DFT results

formula & symmetry & system & method & result \\
\hline
V$_{4}$C$_{2}$PS & No. 187 & neutral vanadium vacancy (site 1 of 2), 32-atom host supercell & PBEsol+DMFT & largest lasting moment of a d shell in the paramagnet 0.202 μB; largest instantaneous moment of a d shell 1.791 μB \\
La$_{2}$RhSi$_{3}$ & No. 191 & germanium-for-silicon substitution, on 1 of 12 sublattice sites & r²SCAN+SOC & density of states within about 0.4 eV of the Fermi level 0.430 states/eV per atom \\
TlAsSe3 & P21 & - & r2SCAN & lattice constant a 4.909 Å; lattice constant b 8.296 Å; lattice constant c 7.626 Å \\
CaSn$_{2}$Te$_{3}$ & No. 164 & (10$\bar{1}$0) surface, film 11.6 angstroms in thickness & PBEsol & ionization potential 4.8 eV \\